First-principles data

## Si(001)-(2×1):H surface, apart from the reacting sites, reaction Cl* + H* → HCl(g) (recombinative desorption) at neighbouring atoms of two dimers in one row (Si-Cl and Si-H), 2.36 nm² supercell
HSE06-D3(BJ)//r²SCAN+rVV10 results
remark: not checked against measurements
reaction energy to the separated products: 3.15 eV

## elementary step MoO2(NH3)Br2* → MoO2Br2* + NH3* on the Mo/N termination of β-Mo2N(001)
rev-vdW-DF2 results
remark: this method puts whole depositions too far uphill; the program warned about an electronic state
Δ_rE for separately adsorbed species: -0.17 eV

## reaction Ru(EtCp)(dmpd)* + O* → Ru(CH3C(CH)CHC(CH2)CH3)(EtCp)* + OH* on Ru(0001), dmpd: 2,4-dimethylpentadienyl
optB88-vdW//rev-vdW-DF2 results
remark: this method puts whole depositions too far uphill; an adsorbed state has a lower form, perhaps behind a barrier
Δ_rE for separately adsorbed species: -2.06 eV

## amorphous Si3N4 with 4.3 NH2 and 4.3 NH per nm², reaction N-H* + MoCl5 → N-MoCl4* + HCl at a full inhibitor layer of trichloro(propyl)silane (bound by Si(nPr)Cl3 + H* → SiC3H7Cl2* + HCl; 2.6 per nm²), less one molecule per cell,, 1.16 nm² cell
optB88-vdW//r²SCAN+rVV10 results
remark: not checked against measurements; its edge-sharing tetrahedra may be unusually reactive; one patch of a glass that a learned potential made; the separated products may be too high; the slab has a lower form
net reaction energy with reactants and products at infinite separation: 0.00 eV

## cyclo[CH2CH2CH2CH2CH2CH]* + * → cyclo[CH2CH2CH2CH2CHCH]* + H* on TiN(100) (N/Ti-terminated)
RPBE//rev-vdW-DF2 results
remark: not checked against measurements
Δ_rE for separately adsorbed species: 0.70 eV

## clean Mo(110), reaction MoO2Cl2 → MoO2Cl2* (between the inhibitors) at a full inhibitor layer of pivalic acid (bound by tBuCOOH → C5H9O* + O* + ½ H2; 2.6 per nm²), surface cell area 1.54 nm²
r²SCAN+rVV10 results
remark: not checked against measurements; the inhibitors move aside, over an unknown barrier
reaction energy before product desorption, relative to the separated reactants: -2.62 eV

## SiH4* → SiH3* + H* on the Ni/Si-terminated NiSi(010) surface (lattice parameters b < a < c)
r²SCAN+rVV10//rev-vdW-DF2 results
remark: not checked against measurements; a pose with a barely broken bond is lower
Δ_rE for separately adsorbed species: -0.65 eV

## scission of surface-bound CH3N(C)CH into surface-bound CH3NCH and a carbon adatom on Rh(111)
RPBE//rev-vdW-DF2 results
remark: not checked against measurements
Δ_rE for separately adsorbed species: -0.26 eV

## otherwise clean Si(001)-(2×1) with rebonded SB step edges, reaction H* + H* → H2(g) (recombinative desorption) at the two atoms of the upper terrace's last dimer (Si-H and Ge-H), 4.73 nm² supercell
RPBE//r²SCAN+rVV10 results
remark: not checked against measurements; a structure isn't fully relaxed; its electronic state is in doubt; the steps were kept buckled, though a level form with spins is lower in some methods
reaction energy ΔE before by-product desorption, products adsorbed: 1.37 eV

## Cu2O(100) with 5.6 bridging OH per nm² (a model of copper's native oxide), reaction O-H* + Hf(OtBu)4 → O-Hf(OtBu)3* + tBuOH (Hf(OtBu)4 = tetrakis(tert-butoxo)hafnium), 1.43 nm² cell
rev-vdW-DF2//r²SCAN+rVV10 results
remark: not checked against measurements
reaction energy before product desorption, relative to the separated reactants: -1.34 eV
net reaction energy with reactants and products at infinite separation: -0.72 eV
overall energy change from isolated reactants to isolated products (with annealing of the surface): -0.94 eV
desorption energy of the gaseous by-product: 0.63 eV

## reaction of adsorbed AlH3Br with adsorbed TiBr3 to give adsorbed TiHBr3 and adsorbed AlH2Br on Al-terminated γ-TiAl(110)
optB88-vdW//rev-vdW-DF2 results
remark: this method puts whole depositions too far uphill; a bond is so stretched that an adsorbate may be little more than its pieces
Δ_rE for separately adsorbed species: -0.24 eV

## amorphous MoO3 slab with a surface OH density of 4.1 per nm², modeling the native oxide on molybdenum, reaction OH* + aniline → NHPh* + H2O, surface cell area 1.46 nm²
r²SCAN+rVV10 results
remark: not checked against measurements; one patch of a glass that a learned potential made
net reaction energy with reactants and products at infinite separation: -0.11 eV

## the reaction Al(CH3)2* + TiBr4* → Al(CH3)2Br* + TiBr3* on Al-terminated Al3Ti(110)
rev-vdW-DF2 results
remark: this method puts whole depositions too far uphill; the program warned about an electronic state; an adsorbate has partly split
Δ_rE for separately adsorbed species: 0.24 eV

## reaction SiHCl* → SiH* + Cl* on Si-terminated ZrSi2(021) (axes c < a < b)
optB88-vdW//rev-vdW-DF2 results
remark: not checked against measurements
Δ_rE for separately adsorbed species: -0.74 eV

## sp²-bonded amorphous phase of BN, reaction B-N + HF → B-F + H-N of one molecule with one B-N bond, typical-bond average, N = 3
r²SCAN+rVV10 results
remark: this method missed its lab check on reaction energies; the glass is a bond-switching model; many such bonds gave no path; at some sites the attacked bond doesn't fully break
E(product) − E(empty glass) − E(free molecule): -0.77 eV

## PH* → H* + P* on Co/Si-terminated CoSi(100)
optB88-vdW//rev-vdW-DF2 results
remark: not checked against measurements
Δ_rE for separately adsorbed species: -0.09 eV

## dissociation of adsorbed CH3NH2 into CH3NH* and H* on Si-terminated CoSi2(111)
r²SCAN+rVV10//rev-vdW-DF2 results
remark: not checked against measurements
Δ_rE for separately adsorbed species: -0.38 eV

## CH3CHNCH3(ads) → CH3CNCH3(ads) + H(ads) on the Cu(111) surface
rev-vdW-DF2 results
remark: not checked against measurements
Δ_rE for separately adsorbed species: 0.34 eV

## scission of CCN* into C2* and N* on Si-terminated MnP-type RhSi(011) (cell axes ordered b < a < c)
optB88-vdW//rev-vdW-DF2 results
remark: not checked against measurements
Δ_rE for separately adsorbed species: 1.30 eV

## cyclo[C(CH2CH3)(SiH)CHCHCHCH](ads) → cyclo[C(CH2CH3)(Si)CHCHCHCH](ads) + H(ads) on the Ni-terminated (100) surface of δ-Ni2Si, indexed with b < a < c
RPBE//rev-vdW-DF2 results
remark: not checked against measurements
Δ_rE for separately adsorbed species: -0.21 eV

## α-cristobalite SiO2(101) with 4.9 single silanols per nm², reaction O-SiH2(NEt2)* + H → O-SiH2(NEtCHMe)* + H2 (hydrogen abstraction by a radical; following O-H* + SiH2(NEt2)2 → O-SiH2(NEt2)* + HNEt2; the grafted Si is bonded to one O of the surface), 1.63 nm² cell
r²SCAN+rVV10 results
remark: not checked against measurements
reaction energy after byproduct desorption, relative to the separated reactants: -0.55 eV
reaction energy from isolated reactants to adsorbed products (before desorption): -0.59 eV
desorption energy of the gas-phase product: 0.04 eV

## Al(C2H5)* + H* -> Al* + C2H6* on CoAl(110) (Al/Co termination)
rev-vdW-DF2 results
remark: this method puts whole depositions too far uphill
Δ_rE for separately adsorbed species: 0.86 eV

## clean Co(0001), reaction SiMe2(NMe2)2 → SiMe2(NMe2)* + NMe2* (SiMe2(NMe2)2 = bis(dimethylamino)dimethylsilane), surface cell area 0.84 nm²
optB88-vdW//r²SCAN+rVV10 results
remark: not checked against measurements
adsorbed-product state energy with respect to the isolated reactants (with annealing of the surface): -1.22 eV

## HCOOH* → CHOH* + O* on Ir(111) already carrying 11.6 × 10¹⁴ F adatoms/cm², supercell area of 1.03 nm²
r²SCAN+rVV10//rev-vdW-DF2 results
remark: not checked against measurements
Δ_rE for separately adsorbed species: 0.38 eV

## the reaction Si3H8* + Cl* → SiH3SiH2SiH2* + HCl* on Si-terminated hexagonal MoSi2(10-11)
rev-vdW-DF2 results
remark: not checked against measurements; a bond is so stretched that an adsorbate may be little more than its pieces
Δ_rE for separately adsorbed species: 0.28 eV

## the reaction Al(C2H5)Cl* → Al(C2H5)* + Cl* on Al/Ir-terminated IrAl(110)
r²SCAN+rVV10//rev-vdW-DF2 results
remark: this method puts whole depositions too far uphill
Δ_rE for separately adsorbed species: 0.06 eV

## Mo(CO)5(ads) → Mo(CO)4(ads) + CO(ads) on Mo3Si(110) with Si termination
r²SCAN+rVV10//rev-vdW-DF2 results
remark: this method puts whole depositions too far uphill; a bond is so stretched that an adsorbate may be little more than its pieces
Δ_rE for separately adsorbed species: -0.93 eV

## amorphous Al2O3 with 7.2 OH/nm², reaction HfCp2Me2 → Hf(C5H5)2Me* + Me* (HfCp2Me2 = bis(cyclopentadienyl)dimethylhafnium), surface cell area 1.11 nm²
r²SCAN+rVV10 results
remark: not checked against measurements; one patch of a glass that a learned potential made; other bonds change too; the slab has a lower form
adsorbed-product state energy with respect to the isolated reactants (with annealing of the surface): -1.53 eV

## the reaction CO2* → CO* + O* on W(110)
optB88-vdW//rev-vdW-DF2 results
remark: not checked against measurements
Δ_rE for separately adsorbed species: -1.53 eV

## fragmentation Ta(CH3)3Cl2(a) → Ta(CH3)2Cl2(a) + CH3(a) on (10-11)-oriented ε-TaN with nitrogen termination
RPBE//rev-vdW-DF2 results
remark: this method puts whole depositions too far uphill
Δ_rE for separately adsorbed species: -1.01 eV

## amorphous HfO2 with 6.7 OH/nm², reaction O-H* + HfI4 → O-HfI3* + HI at a full inhibitor layer of acetylacetone (enol) (bound by Hacac + OH* → C5H7O2* + H2O; 3.3 per nm²), less one molecule per cell,, surface cell area 1.19 nm²
HSE06-D3(BJ)//r²SCAN+rVV10 results
remark: not checked against measurements; one patch of a glass that a learned potential made
reaction energy before product desorption, relative to the separated reactants: -2.19 eV

## hydrogenated amorphous silicon-carbon alloy (a-SiC:H) with 42 at.% H (model composition Si40C44H60), reaction Si-CH3 + HF → Si-F + CH4 of one molecule with one Si-CH3 bond, at a representative 1.86 Å Si–C bond, with the attacked Si coordinated by 4 C, and the leaving C by 3 H and 1 Si at 107°, 113° and 114° to that bond
r²SCAN+rVV10 results
remark: this method missed its lab check on reaction energies; the glass is a bond-switching model
energy of reaction (referenced to the free gas and pristine glass, with the byproduct desorbed to the gas phase, negative when favorable): -1.64 eV